Simulation summary

| Formula | Space group | Theory | Result |
|---|---|---|---|
| PtCuZn$_3$ | C2/c, no. 15 | DFT (r2SCAN) | states at the Fermi level per eV per atom of its element (Pt 5d) 0.22; states at the Fermi level per eV per atom of its element (Cu 3d) 0.12; states at the Fermi level per eV per atom of its element (Zn 3d) 0.007 |
| Tl$_3$InSn$_3$S$_8$ | R-3m, no. 166 | r2SCAN+rVV10 | states at the Fermi level per eV per atom of its element (S 3p) 0.42 |
| CaPtAs | P-6m2 | DFT (r2SCAN) | states at the Fermi level per eV per atom of its element (Ca 3d) 0.25; states at the Fermi level per eV per atom of its element (Pt 5d) 0.50; states at the Fermi level per eV per atom of its element (As 4s) 0.028; states at the Fermi level per eV per atom of its element (As 4p) 0.69 |
| La2CoAl8 | P4/mmm | DFT (r2SCAN) | states at the Fermi level per eV per atom of its element (La 5d) 0.44; states at the Fermi level per eV per atom of its element (La 4f) 0.078; states at the Fermi level per eV per atom of its element (Co 3d) 0.54; states at the Fermi level per eV per atom of its element (Al 3p) 0.20 |